Simulation summary

A (10-10) slab of hexagonal Nb2Co3Sn [P63/mmc] (4.3 Å slab) was studied in r2SCAN+rVV10 (remark: doubtful), where its spin polarization near the Fermi level equals -32.91 %.
Substitutional B on the N site (B_{N}) in hexagonal Zr2ZnN [P63/mmc] (B doping level: 12.5%) was studied in r²SCAN, where its average DOS within approximately ±0.4 eV of the Fermi level equals 0.521 states/eV per atom.
Within PBEsol+DMFT, substitutional Rh on the Ti site (Rh_{Ti}) in ecandrewsite (zinc metatitanate) (1/8 substitution) is found to have a largest screened d-shell local moment in the paramagnetic phase of 0.787 μB and a maximum short-time (τ = 0) d-shell moment of 1.401 μB.
A neutral missing Sc atom (v_{Sc}) in rhombohedral Sc6AlN7 [R-3] (cell size N_atoms = 28) was studied in HSE06, where its calculated max. energy gap near EF equals 1.633 eV and its calculated energy separation between the highest filled and lowest empty states equals 0.000 eV.
Within BEEF-vdW, tetragonal BaCaPt [P4/nmm] (remark: doubtful) is found to have an average DOS within approximately ±0.2 eV of the Fermi level of 0.527 states/eV per atom.
A (11-20) slab of trigonal Al2WO6 [P-31m] (4.8 Å slab) was studied in HSE06, where its calculated direct gap Eg,dir equals 4.762 eV.
The (10-10) surface of Y2Pt3Cu [P63/mmc] (4.7 Å film) was studied in BEEF-vdW, where its average DOS within approximately ±0.2 eV of the Fermi level equals 0.701 states/eV per atom.
Within r2SCAN+D4, a (11-20) slab of rhombohedral Al2B3P4As [R3m] (6.9 Å slab) is found to have an electron affinity of 4.56 eV.
Within r²SCAN, a (100) slab of tetragonal NbFeNi2 [I4/mmm] (5.4 Å slab) (remark: doubtful: it includes the strain energy of another functional's geometry) is found to have a surface energy σ of 2.51 J m⁻².
Substitutional W on the La site (W_{La}) in orthorhombic La2Cu2O5 [Pbam] (1/8 substitution) was studied in optB88-vdW (remark: doubtful: it includes the strain energy of another functional's geometry), where its substitution energy equals 3.74 eV.
Within HISS, orthorhombic cesium tetrabromothallate(III) (CsTlBr4) [P212121] (remark: doubtful) is found to have a calculated max. energy gap near EF of 3.524 eV.
A (001) slab of orthorhombic BiF2Cl [Cmcm] (7.2 Å slab) was studied in PBEsol, where its surface energy σ equals 0.28 J m⁻².
Substitutional Bi on the Se site (Bi_{Se}) (4-fold site) in orthorhombic CaY2Se4 [Imma] (1/32 substitution) was studied in optPBE-vdW (remark: doubtful: it includes the strain energy of another functional's geometry), where its substitution energy equals 3.36 eV.
orthorhombic WReSSe3 [Pmn21] was studied in rVV10, where its enthalpy of formation equals -0.34 eV atom⁻¹.
Within HSE06, a (100) slab of tetragonal ordered In0.4Ga0.4Al0.2Sb [I-4m2] (4.4 Å slab) is found to have a surface energy σ of 0.40 J m⁻².
Within r2SCAN+rVV10, monoclinic Hf10VSnSb4 [C2] is found to have an average DOS within approximately ±0.4 eV of the Fermi level of 0.722 states/eV per atom.